DFT results

With r²SCAN+rVV10, we obtain for a lone H2O molecule on free-standing monolayer h-BN with a 13-atom three-ring hole centred on one B, each of its 9 rim atoms carrying one H (physisorbed configuration) a longest O-H bond length in the molecule of 0.967 Å, a maximum displacement magnitude u_max among sheet atoms of 0.18 Å and a magnetic moment from the integrated net spin density of 0.00 μB.